DFT results

CaFeS2O8 (C2/m, No. 12) by PBEsol -> bulk modulus K 61 GPa
BaAuCu (P-6m2) by BLYP (remark: without LO-TO splitting) -> maximum zone-center phonon frequency (no LO-TO splitting) 130 cm⁻¹